Calculated properties

compound; system; method; remark; electric quadrupole interaction constant C_Q(⁶⁷Zn) [MHz]; asymmetry parameter of the nuclear quadrupole interaction
amorphous InGaZnO4; "Zn atom (bonded to 4 O; 3.25 Å from the defect) at an O vacancy (charge +2; the missing O was bonded to 2 In, 1 Ga and 1 Zn; nearest metals Zn at 2.5 Å, In at 2.5 Å, Ga at 2.7 Å, In at 2.8 Å and Zn at 3.1 Å)"; r2SCAN; "such values missed their lab check; a learned potential made the glass"; 18.3; 0.22